Simulation summary

[GGA-PBEsol] MoB4 (molybdenum tetraboride) in Immm, biaxial ε∥ = +2%, (001) plane: distance from B to its farthest first-shell neighbor = 1.950 Å, ε⊥ (normal to the (001) plane) = -0.405 %
[GGA-PBE] B8N7P in Cm, uniaxial [100] strain of +1.6%: distance from B to its farthest first-shell neighbor = 1.852 Å, mean lateral strain ε_lat = -0.164 %